Calculated properties

Within DFT (PBEsol), Chevrel-type NaMo6S8 is found to have a spin polarization P of the electric current (P < 0 for minority spin) of 0.0 % and a plasma frequency anisotropy ωp,max/ωp,min of 1.12.